Calculated properties

Within r²SCAN, FePb2TaO6 (Fm-3m) (remark: not the ground state; doubtful: it includes the strain energy of another functional's geometry) is found to have an energy of formation of -2.06 eV per atom.
In2GaP2As (P-3m1) was studied in PET-MAD-S 1.6 (machine-learned potential), where its energy of formation equals -0.06 eV per atom.
ordered Sn0.5Ge0.5Te (Pm) was studied in PET-OMat-S (machine-learned potential), where its energy of formation equals -0.19 eV per atom.
Al2S3 (Cc) was studied in PET-OMat-S+D3(BJ) (machine-learned potential), where its energy of formation equals -1.15 eV per atom. In the lab, Al2S3 (P61) shows a formation enthalpy of -172.9 kcal/mol (298 K, combustion microbomb calorimetry).
L11 NiCu was studied in PBEsol, where its energy of formation equals 0.01 eV per atom.
Within SevenNet-0 (machine-learned potential), YPbPS (P4/mmm) is found to have an energy of formation of -1.05 eV per atom.
Within PBEsol, a 2D sheet of InI3 is found to have an energy of formation of -0.72 eV per atom.
PtNi3GeSi3 (Pm) was studied in SCAN (remark: doubtful: it includes the strain energy of another functional's geometry), where its energy of formation equals -0.54 eV per atom.
Within LDA, WCrP2Cl2 (P-6m2) (remark: doubtful: it includes the strain energy of another functional's geometry) is found to have an energy of formation of -0.13 eV per atom.
Within PBE, Sn2SbAuTe5 (P3m1) (remark: doubtful: it includes the strain energy of another functional's geometry) is found to have an energy of formation of -0.12 eV per atom.
W2N (I41/amd) was studied in TPSS (remark: doubtful: it includes the strain energy of another functional's geometry), where its energy of formation equals -0.06 eV per atom. As measured, W2N (face-centred cubic, Fm-3m) has a formation enthalpy of -17.2 kcal/mol.
Within PBE, HfFe2 (Fd-3m) (remark: doubtful: it includes the strain energy of another functional's geometry) is found to have an energy of formation of -0.32 eV per atom.
K2Sn2Se5 (C2/c) was studied in LDA, where its energy of formation equals -0.72 eV per atom.
BaFeV2O7 (Pmn21) was studied in PBE+U, where its energy of formation equals -2.43 eV per atom.
KSrNbSbO6 (F-43m) was studied in PBEsol, where its energy of formation equals -2.27 eV per atom.
Mo2Zr2TiN5 (R-3m) was studied in rev-vdW-DF2 (remark: doubtful: it includes the strain energy of another functional's geometry), where its energy of formation equals -1.26 eV per atom.